DFT results

DLPNO-CCSD(T)/CBS//B3LYP-D4 plus ωB97M-V/SMD solvation run on aqueous SiF3-OSiH3 + NH3 reaction (Si–O cleavage, SiO2 cluster model), 3 further explicit waters, etchant at 1 mol/L, associative path (remark: this method missed its lab check; the change with temperature is unreliable) finished: log₁₀(k_TST/s⁻¹) per bond (80 °C, [etchant] = 1 M) = 2.0
RPBE//r2SCAN+rVV10 run on hydroxylated rutile SnO2(110), with 4.7 terminal OH and 4.7 bridging OH per nm², after replacing 9.3 OH per nm² by Cl, removal of one surface atom as SnCl4(g), 1.29 nm² cell (remark: not checked against measurements; an upper bound; sensitive to the slab's thickness) finished: ΔE_rem (minimum over sites found, any ligands supplied by the surface) = 0.57 eV
PBE0-D3(BJ)/SMD//B3LYP-D4 with 12 explicit outer waters run on the aqueous equilibrium C3H6NO3⁻ ⇌ C3H5NO3²⁻ + H⁺, ligand, in any protonation state: L-serinate (remark: the method's mean absolute error on like measurements is 1.6 log units) finished: pKa (25 °C) = 13.9
PBEsol on r2SCAN geometries run on extra Ge atom in FSG dielectric (SiOF) (7% F), charge +2, Fermi level at mid-gap, mean over cells' lowest sites (remark: not checked against measurements; the glass is a bond-switching model) finished: solution energy relative to bulk Ge = 3.94 eV, E_sol (ref. free Ge atom) = -0.21 eV